DFT results

monoclinic AlBiLa$_{2}$O$_{6}$ (No. 12) by GGA-PBEsol => electron effective mass 1.20 m_0
KBiTi2O6 (Pmm2) by r²SCAN (remark: doubtful) => electron effective mass 1.86 m_0
trigonal Ga$_{2}$InP$_{3}$ (No. 156), -0.75% (0001) biaxial strain by optB88-vdW => electron effective mass 0.08 m_0
TiO2 (P6422), -1% biaxial strain in the (0001) plane by LDA => electron effective mass 1.12 m_0; vs measured: unstrained TiO2 (anatase, I41/amd): electron mass 1 m_e (smallest effective mass, slightly oxygen-deficient)
Ba3AsPO8 (R3m), +4.5% uniaxial strain along [0001], other dimensions held by PBEsol+D3 => electron effective mass 0.47 m_0
Ag3PS3 (R3c), on the lattice of Ag3AsS3 by r²SCAN => electron effective mass 0.46 m_0
mullite-type Al$_{4}$Bi$_{2}$O$_{9}$, -1.5% (001) biaxial strain by LAK => electron effective mass 0.58 m_0
orthorhombic ORbScSe (No. 25) by r²SCAN => electron effective mass 0.48 m_0
tetragonal ordered Sr$_{0.5}$Ca$_{0.5}$S (No. 123) by PBEsol+D3 (remark: doubtful) => electron effective mass 0.38 m_0
YScInN3 (P3m1) by LDA => electron effective mass 0.47 m_0
rhombohedral ordered ZnS$_{0.6}$Se$_{0.4}$ (No. 160) by GGA-PBEsol => electron effective mass 0.14 m_0
monoclinic CdMgO$_{8}$Si$_{2}$Zn$_{2}$ (No. 5), -1.5% (010) biaxial strain by GGA-PBEsol => electron effective mass 0.34 m_0
In4BP5 (Cm), -2% biaxial strain in the (001) plane by r²SCAN => electron effective mass 0.33 m_0
hexagonal AlCInO (No. 186) by GGA-PBE => electron effective mass 0.19 m_0
cubic perovskite KNiF3 (Pm-3m), +2.4% uniaxial strain along [110], other dimensions held by GGA-PBE (remark: doubtful) => electron effective mass 2.30 m_0
monoclinic Mg$_{5}$O$_{7}$Zn$_{2}$ (No. 12), +3% (100) biaxial strain by GGA-PBEsol => electron effective mass 0.27 m_0
Sr3PCl3 (Pm-3m) by GGA-PBE => electron effective mass 0.43 m_0
ZrSi2C3 (P63mc) by PBEsol+SOC => electron effective mass 0.55 m_0
orthorhombic ClCsO$_{3}$ (No. 31), +1.5% (100) biaxial strain by GGA-PBE => electron effective mass 1.62 m_0
GaAlAs2 (Cm), -0.8% uniaxial strain along [100] by TPSS (remark: doubtful) => electron effective mass 0.09 m_0
monoclinic AlGaInLuO$_{6}$ (No. 8), +2.4% strain applied along the [010] axis by GGA-PBEsol => electron effective mass 0.27 m_0
monoclinic CdLi$_{2}$O$_{4}$Si (No. 12), +2.4% (001) biaxial strain by GGA-PBEsol => electron effective mass 0.41 m_0
rock-salt AgBr, +1% (111) biaxial strain by r²SCAN => electron effective mass 0.22 m_0; vs measured: unstrained AgBr (rocksalt, Fm-3m): electron mass 0.288 m_e (polaron mass, cyclotron resonance)
trigonal Ga$_{3}$InSSe$_{3}$ (No. 156), -1% (0001) biaxial strain by r2SCAN+D3(BJ) => electron effective mass 0.19 m_0